aqueous [Ce(C3H3O4)(H2O)7]³⁺, tricapped trigonal prismatic, singlet, ligand bound by 2 carboxyl O, protonated at carboxyl O; ligand, in any protonation state: malonate; B3LYP-D4/C-PCM with no outer waters; Ce–O(carboxy) bond length, shortest 2.175 Å; d_max(Ce–O_carboxyl) 2.475 Å; r_min(Ce–O_water) 2.459 Å; maximum Ce–O distance to coordinated water 2.518 Å